[DFT-HSE06] c-indium oxide, Mg–vacancy complex (Mg_In–Va_In), lowest-energy configuration for each charge state (remark: the pair may not be bound; the supercell may bias an open shell's anisotropy; its two charges lie on unlike sites or axes; a charge isn't stable at this strain; not checked against measurements): Ev-referenced -1/-3 charge-state transition energy at +2% biaxial strain in the (001) plane, most favourable orientation = 2.491 eV
[DFT-HSE06] diamond cubic Si [Fd-3m], Bi on Si's site next to S on Si's site, in its lowest form at each charge (remark: a charge isn't stable at this strain): Ev-referenced +1/0 charge-state transition energy at +2% biaxial strain in the (001) plane, most favourable orientation = 0.802 eV